First-principles data

Task: estimate the MS-PBEl result for Ag3 Pt1 (space group Pm-3m) (under uniaxial strain of +2% in the [111] direction).
Answer: DOS near E_F (about ±0.2 eV) 0.323 states/eV per atom, average Fermi velocity 8.586 10⁵ m/s, energy relative to the unstrained structure 2.684 meV atom⁻¹ and uniaxial tensile stress (negative in compression) 2.906 GPa

Q: What does DFT-PBEsol give for Ca2 N6 Sr1 Zr3 (space group C2/m)?
A: The longitudinal sound velocity v_l (polycrystalline) is 7.892 km s⁻¹, the S-wave velocity of the polycrystalline material is 4.804 km s⁻¹ and the θ_D from elastic constants is 664.5 K.